First-principles data

DFT-r2SCAN run on tetragonal Ir4Co(110) surface in I4/m, tetragonal, outermost layer Co, subsurface Ir finished: WF = 4.49 eV
DFT-r2SCAN run on hexagonal Zr3MgC2(10-11) surface in P6_3/mmc, hexagonal, outermost layer Mg (out of MgZrC), subsurface Zr, ZrC (out of MgZrC), Zr, C, MgC (out of MgZrC) and Zr finished: WF = 3.36 eV